rhombohedral Ca3CoScO6 in R-3c; r²SCAN; bulk modulus 143 GPa
monoclinic K2Pb2Te3 in C2/c; r2SCAN+rVV10; bulk modulus 23 GPa
tetragonal MnCo2Ga3 in P4/mmm; r²SCAN; bulk modulus 129 GPa
Pr4HgSe3 in I4/mmm; r2SCAN+rVV10; bulk modulus 73 GPa
2H-BaMnO3 in P63/mmc; r2SCAN+U; bulk modulus 93 GPa
monoclinic ScTi2O5 in C2/c; r²SCAN; bulk modulus 198 GPa
rhombohedral Sr2AgO2Cl in R-3m; r²SCAN; bulk modulus 55 GPa
anatase TiO2 in I41/amd; r²SCAN; bulk modulus 199 GPa [experimental value: bulk modulus = 190 GPa (anatase, 298 K, isothermal)]
monoclinic LiLa3Ge3 in C2/m; r²SCAN; bulk modulus 60 GPa
Y6Co2Hg in Immm; r²SCAN; bulk modulus 55 GPa
orthorhombic Al7Ta16AsO48 in Fmmm; r²SCAN; bulk modulus 250 GPa
Hf4N5 in I4/m; r2SCAN+rVV10; bulk modulus 234 GPa